DFT results

formula; case; functional; length of the new Si-F bond in the product [Å]; length of the new N-H bond in the product (shorter of two) [Å]; length of the new N-H bond in the product (longer of two) [Å]
β-Si3N4(10-10) with 4.5 NH2 and 4.5 NH per nm²; etch step (*N)3SiF + HF(g) → (*N)2SiF2 + *NH (HF breaking the Si-N back bond, with a neighbouring group of the surface as the proton's relay), 1.32 nm² cell; r2SCAN+rVV10; 1.61; 1.02; 1.02